formula, symmetry, system, functional, remark, result, expt.
TiAlO3, R3m, -, rSCAN, -, largest local spin magnetic moment μ_spin 0.915 μ_B; median energy of optical transitions 4.218 eV, -
Ge2SeTe, -, "two-dimensional (2D) nanosheet, +3% uniaxial strain along the shortest lattice vector, other dimensions fixed", HSE12s, doubtful, CBM depth below vacuum 3.65 eV, -
CdHgS2, Pna2_1, (001) in-plane biaxial strain of +0.75%, PBEsol+D3(BJ), -, computed band gap 0.25 eV, -
BAl6P6Sb, R3m, -, r2SCAN meta-GGA, -, atomic volume 20.4 Å³ per atom, -
Sn3SiS4Se4, P2/m, (100) in-plane biaxial strain of -0.75%, rev-vdW-DF2, -, CBM effective mass 0.34 m_e, -
FeCoSn, P3m1, -, DFT (PBEsol), -, ρ_calc 9.581 g/cm3; average nearest-neighbor distance 2.543 Å; length of lattice vector a 4.216 Å; lattice parameter c 5.258 Å; average distance from the Sn site to its 14 nearest neighbors 2.786 Å, -
Ni2Se3, Cmcm, -, B3PW91, -, energy at which optical absorption first reaches 10 per micrometre 1.971 eV; 589 nm reflectivity 44.24 %; optical constant n at 589 nm 4.715; imaginary part of the refractive index at 589 nm 1.079; optical constant n at 193 nm 1.924; imaginary part of the refractive index at 193 nm 1.654, -
ZrTi2Se6, C2/m, -, r2SCAN+D3(BJ), -, electronic density of states near the Fermi level (within about 0.2 eV) 0.121 states/eV per atom, -
PdIn, Pm-3m, +1.5% biaxial strain in the (111) plane, mTASK, -, computed band gap 0.00 eV, "unstrained PdIn (B2, Pm-3m): band gap = 0 eV (a metal, no gap)"
Mo3Te4, R-3, -0.8% biaxial strain in the (11-20) plane, r2SCAN0, -, strain-induced change in total energy 0.401 meV per atom; mean biaxial stress (tension positive) -0.361 GPa, -
Hg4Cd2SeTe5, Cm, -, Stillinger-Weber (force field), -, lowest optical phonon frequency at Γ (imaginary shown as negative) 38.93 1/cm, -
FeCo4Ga3, R-3m, -3% biaxial strain in the (0001) plane, MS-B86bl, -, electronic density of states near the Fermi level (within about 0.2 eV) 0.408 states/eV per atom; spin polarisation near the Fermi level 36.75 %; largest local spin magnetic moment μ_spin 2.752 μ_B, -
Ga3BAs4, P3m1, -, MACE-MPA-0 (machine-learned potential), -, formation energy -0.10 eV atom⁻¹, -
Al2Se3S2, Cm, +2% uniaxial strain along [010], r2SCAN meta-GGA, -, atomic volume 24.0 Å³ per atom, -
IrAgCu2Co4, P3m1, -, DFT-LDA, -, net magnetization 0.93 Bohr magnetons per atom, -
Ba2SnO2Te2, P2_1/m, -, r2SCAN meta-GGA, -, atomic volume 33.8 Å³ per atom, -
HfPoSe4, P2/m, -, DFT-LDA, doubtful, CBM effective mass 0.23 m_e, -
C4H2N4S4, C2/c, P = 1.5 GPa, r2SCAN+D3(BJ), doubtful, directionally averaged hole effective mass (harmonic mean) 2.665 m_e, -
Cd3Zn2Se3Te2, R3m, P = 4 GPa, DFT (PBEsol), -, atomic volume 21.4 Å³ per atom, -
Pb2SnCdTe4, C2/m, -, r2SCAN meta-GGA, doubtful: so small a gap may close between the k-points, computed band gap 0.08 eV, -
SnSi3O8, C2, (001) in-plane biaxial strain of +3%, HSE06@PBE, doubtful: the cell's symmetry or starting geometry may have kept it from a lower structure, computed E_g^dir 5.475 eV, -
RhCo6Pt, P4/mmm, -, MACE-MPA-0 (machine-learned potential), -, formation energy 0.00 eV atom⁻¹, -
PdSBr, C2/m, -, evGW@r2SCAN, -, computed E_g^dir 2.376 eV, -
CoVAl, I4mm, -, RPA@PBEsol, doubtful: it includes the strain energy of another functional's geometry, formation energy -0.27 eV atom⁻¹, -